Simulation summary

Cu2SnSiP4 (I-4, tetragonal) was studied in r²SCAN, where its electronic density of states near the Fermi level (within about 0.2 eV) equals 0.482 states/eV per atom.
Within HSE, CaOBr (C2/m, monoclinic) is found to have a calculated minimum direct band gap of 5.051 eV.